First-principles data

low-density a-InGaZnO4 (ρ = 5.24 g/cm³), In atom (bonded to 5 O; 3.64 Å from the defect) at an O vacancy holding two H (charge +2; as one H on metal and a hydroxyl; the missing O was bonded to 1 In, 1 Ga and 1 Zn; nearest metals Ga at 1.6 Å, Zn at 2.0 Å, Zn at 3.0 Å, In at 3.0 Å and In at 3.6 Å)
functional: LAK on r2SCAN geometries
remark: such values missed their lab check, which had only other elements; a learned potential made the glass
quadrupole coupling C_Q of ¹¹⁵In: 247 MHz

unsupported 2-cation-layer (010) slab cleaved from ferroelectric o-HfO2 (Pca21), c-axis polarization, substitution of 2 F for one O on both sides of the slab (2 per side, cell area 26 Å²)
functional: LDA on r2SCAN+rVV10 geometries
remark: not checked against measurements; the film left that phase as it relaxed, and what it became depends on the search
excess energy per surface area (mean of both faces, relative to the crystal and free HF and H2O at 0 K): -1.508 J/m²
energy relative to the bulk monoclinic (P21/c) phase and free HF and H2O at 0 K: -1190.1 meV per cation
energy change from the bare film (per O replaced by 2 F, taking up HF and giving off H2O, negative if favorable): -2.888 eV
magnitude of the difference between its faces' vacuum levels: 0.00 eV

Ta vacancy in a stack of monoclinic HfO2(001) between TaC(001) electrodes, outermost electrode layer at interface 1, site coordinated by 5 C + 1 O, 7.5×10¹³ cm⁻²
functional: r²SCAN
remark: one site in one model; only its sign was checked against measurements
shift of the electron barrier (positive if the effective work function rises): 0.15 eV

the gas-phase ion-pair formation e⁻ + RuBr2(CO)3 → RuBr(CO)3⁺ + Br⁻ + e⁻
functional: ωB97M-V//ωB97X-D3(BJ)
remark: not checked against measurements
thermochemical threshold energy at 0 K: 7.11 eV

methylated a-SiO2 (SiOCH model) with 2.8 Si-CH3 and 1.4 OH per nm², reaction [C2H3O2]* + Hf(NMe2)4 → NMe2* + [C2H3O2]Hf(NMe2)3 (Hf(NMe2)4 = tetrakis(dimethylamido)hafnium) at a full inhibitor layer of acetic acid (bound by AcOH + OH* → C2H3O2* + H2O; 0.7 per nm²), A = 1.45 nm² per cell
functional: optB88-vdW//r2SCAN+rVV10
remark: not checked against measurements; one patch of a glass that a learned potential made; the by-product is still bonded; the slab may have a lower form
reaction energy (from the separated reactants to an intermediate that still holds the by-product): -0.80 eV

C2H6 adsorbed on bare W(110), coverage 0.88 per nm², intact
functional: r2SCAN+rVV10
shortest bond from adsorbate H to surface W: 2.41 Å
largest change in C-H bond length on adsorption: 0.018 Å
largest change in C-C bond length on adsorption: -0.008 Å

SiO2 on Si0.75Ge0.25(001) pseudomorphic to Si, O atom (bonded to 2 Si at 1.62 to 1.67 Å with an angle of 129°; 5.1 Å from the defect's centre; 0.8 Å into the amorphous SiO2 from the interface) at interstitial H (charge -1; 0.7 Å into the amorphous SiO2 from the interface) in a stack
functional: HSE
remark: one small model of the interface; the alloy is an ordered stand-in
intrinsic-atomic-orbital (IAO) charge of O (ground state): -0.90 e

F adlayer on the Si-terminated NbSi2(10-12) surface, in-plane cell area 1.53 nm²
functional: rev-vdW-DF2
remark: the surface itself rearranges
work function (7.8 per nm²): 5.63 eV
mean Bader charge per adsorbate (7.8 per nm²): -0.85 e
work function (9.8 per nm²): 5.68 eV
mean Bader charge per adsorbate (9.8 per nm²): -0.85 e
work function (11.7 per nm²): 5.76 eV
mean Bader charge per adsorbate (11.7 per nm²): -0.84 e

reaction Ru(acac)3* → Ru(acac)2* + acac* on Ru/Si-terminated CsCl-type RuSi(110), acac: acetylacetonate
functional: r2SCAN+rVV10//rev-vdW-DF2
remark: the same calculation in rev-vdW-DF2 missed its lab check; DFT didn't follow the whole path
activation barrier from the adsorbed reactant: 0.36 eV
energy of the transition state relative to the gas-phase reactant: -1.04 eV

aqueous conversion of [AgI3]²⁻ (trigonal planar, singlet) to [AgI3(H2O)]²⁻ (tetrahedral, singlet), reaction balanced with liquid water
functional: ωB97M-V/SMD//B3LYP-D4 with 12 explicit outer waters and a learned potential's vibrations
remark: not checked against measurements; unsure by about 10 kJ/mol
standard Gibbs energy change at 25 °C: 2.0 kJ/mol

TiN(111) covered by a complete O layer continuing the N sublattice, with H on one third of the O atoms, reaction [C5H13O2Si]* + Ru(tmm)(CO)3 → [C5H13O2Si]Ru(tmm)(CO)2* + CO (Ru(tmm)(CO)3 = tricarbonyl(trimethylenemethane)ruthenium) at a full inhibitor layer of trimethoxy(propyl)silane (bound by Si(nPr)(OMe)3 + H* → SiC5H13O2* + CH4O; 1.8 per nm²), cell footprint 1.62 nm², gas pressure set to 10 Pa
functional: transition-state theory on r2SCAN+rVV10
remark: not checked against measurements; with estimated vibrations
log10 of the net rate per site in s⁻¹, ignoring competing reactions (150 °C): -18.5
log10 of the net rate per site in s⁻¹, ignoring competing reactions (250 °C): -15.1
log10 of the net rate per site in s⁻¹, ignoring competing reactions (350 °C): -12.7

Si (elemental silicon), aluminum–chromium defect pair (Al_{Si}–Cr_{i}), charge 0, spin 5/2, about C3v symmetry, nucleus: Al with 4 Si at 2.36 to 2.49 Å and 1 Cr at 2.51 Å, part of the defect, 2.51 Å from the atom with the most spin
functional: HSE
remark: the isotropic part lacks core polarization
principal ²⁷Al hyperfine value (smallest in size): -7.42 MHz
principal ²⁷Al hyperfine value (middle in size): -7.92 MHz
principal ²⁷Al hyperfine value (largest in size): -7.92 MHz

a-Al2O3 with a surface OH coverage of 7.2 per nm², reaction O-H* + MoO2Cl2 → O-MoO2Cl* + HCl at a full inhibitor layer of dichlorodimethylsilane (bound by SiMe2Cl2 + H* → SiC2H6Cl* + HCl; 3.6 per nm²), less one molecule per cell,, cell footprint 1.11 nm², gas pressure set to 10 Pa
functional: transition-state theory on ωB97M-V//r2SCAN+rVV10
remark: not checked against measurements; one patch of a glass that a learned potential made; the slab has a lower form; with estimated vibrations
Arrhenius activation energy of the reaction from the adsorbed state (400 °C): 1.25 eV
log10 of the rate constant of the reaction from the adsorbed state in s⁻¹ (400 °C): 2.0
log10 of the reverse rate constant in s⁻¹ (400 °C): 10.5
log10 of the reaction probability per collision (400 °C): -10.3

Mo(110)-(2×1) with 0.5 ML of O in threefold hollow sites, Cl atom (bonded to Mo; one of 2 alike) of intact adsorbed MoO2Cl2, 0.89 nm⁻² coverage
functional: RPBE ΔSCF on r2SCAN+rVV10 geometries
remark: not checked against measurements; partly dissociated, with a bond stretched by over 18%
core-level Cl 2p3/2 binding-energy shift (relative to Cl bonded to Mo in gaseous MoO2Cl2, after adding the adsorbate-free surface's work function): -3.51 eV

the gas-phase reaction SiH3(vinyl) → SiH2 + C2H4
functional: transition-state theory on PBE0-D3(BJ)
remark: not checked against measurements
log10 of the high-pressure rate constant in s⁻¹ (200 °C): -15.6
log10 of the high-pressure rate constant in s⁻¹ (300 °C): -10.5
log10 of the high-pressure rate constant in s⁻¹ (400 °C): -6.9

isolated neutral Ne–P atom pair, lowest-energy electronic solution found, vs. two non-interacting atoms
functional: scalar-relativistic r2SCAN
remark: not checked against measurements
interaction energy (2.4 Å apart): 0.424 eV
interaction energy (2.6 Å apart): 0.209 eV
interaction energy (2.8 Å apart): 0.097 eV
interaction energy (3 Å apart): 0.041 eV

β-gallia, sulfur substitutional on oxygen (S_{O}), 4i lattice site bonded to 3 Ga, mean bond length 1.91 Å, best-case growth environment, elemental-referenced chemical potentials of 0 eV (S) and -2.13 eV (O)
functional: r2SCAN with HSE06 band edges
remark: not checked against measurements
formation energy with Fermi level at valence band top (charge +2): -1.71 eV
formation energy with Fermi level at valence band top (charge +1): 0.01 eV
formation energy with Fermi level at valence band top (charge 0): 1.22 eV
formation energy with Fermi level in mid gap: 1.22 eV

hydroxylated bixbyite In2O3(111), with 3.4 bridging OH per nm², band of the antisymmetric C-H stretch of CH3 bonded to Si (6 modes per cell) at the reacting site after the step O-H* + SiMe3(NMe2) → O-SiMe3* + HNMe2, 1.8 nm² cell
functional: GGA-PBEsol
remark: not checked against measurements; the product may have lower forms; rough, from few k-points
infrared intensity (per cell, summed over both in-plane directions): 42 km/mol

InP (indium monophosphide) [F-43m], APB on (110), laterally displaced from the ideal structure
functional: PBEsol on r2SCAN geometries
remark: not checked against measurements
fault energy: 387 mJ/m²

clean Ir(111), Ru atom (bonded to H and 10 C) of intact adsorbed Ru(EtCp)2, 0.98 nm⁻² coverage
functional: PBEsol ΔSCF on r2SCAN+rVV10 geometries
remark: its lab check passed, but had no case like this; partly dissociated, with a bond stretched by over 18%; its calibration, in a metal, may not carry over; at best metastable, as a reacted form is lower; less sure for a transition metal in a compound
core-level Ru 3d5/2 binding energy (from the Fermi level, calibrated to one measured line): 280.74 eV

gaseous WF2Cl3, name: trichlorodifluorotungsten
functional: ωB97X-D3(BJ)
W-F distance (center to ligand): 1.821 Å
shortest W-Cl distance (center to ligand): 2.225 Å
longest W-Cl distance (center to ligand): 2.298 Å
smallest Cl-W-Cl angle: 93 degrees
largest Cl-W-Cl angle: 175 degrees
smallest Cl-W-F angle: 89 degrees

first transition state in the aqueous cleavage of the Si-O bond of Si(CH3)3-OSi(OH)3 (a cluster model of a silylated oxide or low-k film) by F⁻, 3 further explicit waters, etchant at 1 mol/L, associative path; at this point: Si-F forms
functional: B3LYP-D4/C-PCM
Si-O distance (bond to the leaving group): 1.783 Å
magnitude of the imaginary frequency: 106 cm-1
Si-F distance (forming bond): 2.186 Å
angle between the forming bond and the bond to the leaving group: 172 degrees

scission of surface-bound CCC(C)CCHCO into surface-bound CHCC(C)CC and CO on Ru(10-11)
functional: optB88-vdW//rev-vdW-DF2
remark: not checked against measurements
reaction energy (each species adsorbed separately): -0.67 eV

amorphous indium-gallium oxide (1:2 In:Ga), O atom (bonded to 3 Ga; 1.97 Å from the defect) at interstitial H (charge +1; as a hydroxyl; nearest metals Ga at 2.4 Å, Ga at 2.4 Å, Ga at 2.7 Å, Ga at 2.8 Å and Ga at 3.0 Å)
functional: r²SCAN
remark: not checked against measurements; a learned potential made the glass; includes a lasting rearrangement of the glass; without the cell's charged background, about 0.2 eV higher per unit of positive charge; with the core hole its sign may differ
initial-state O 1s binding-energy shift (relative to its element's mean in the defect-free film): 0.79 eV
initial-state O 1s binding-energy shift (relative to the same atom without the defect): 0.16 eV